Calculated properties

We ran HSE06 hybrid DFT on a hydrogen interstitial defect neighboring a gallium atom occupying a silicon lattice site (H_i–Ga_Si) in α-quartz O2Si [P3_221] (charge -1, spin 1/2, about C1 symmetry, nucleus: O with 1 Si at 1.57 Å and 1 Ga at 1.82 Å, 1.82 Å from the atom with the most spin) (remark: this charge is never the stable one) and found that its oxygen-17 hyperfine interaction tensor eigenvalue closest to zero is -83.2 MHz, its ¹⁷O HFC principal value A_ii (second largest in magnitude) is -83.8 MHz, its largest-magnitude principal value of the ¹⁷O hyperfine tensor is -114 MHz and its core-polarization contribution to the ¹⁷O isotropic hyperfine coupling constant is 6.71 MHz.
We ran HSE06 hybrid DFT on a hydrogen interstitial defect neighboring a tin atom occupying a hafnium lattice site (H_i–Sn_Hf) in monoclinic HfO2 [P2_1/c] (charge 0, spin 1/2, about C1 symmetry, nucleus: O with 1 H at 0.97 Å, 2 Hf at 2.14 to 2.24 Å and 1 Sn at 2.29 Å, 2.29 Å from the atom with the most spin) (remark: this charge is never the stable one) and found that its oxygen-17 hyperfine interaction tensor eigenvalue closest to zero is -72.5 MHz, its ¹⁷O HFC principal value A_ii (second largest in magnitude) is -72.8 MHz, its largest-magnitude principal value of the ¹⁷O hyperfine tensor is -98.8 MHz and its core-polarization contribution to the ¹⁷O isotropic hyperfine coupling constant is 5.89 MHz.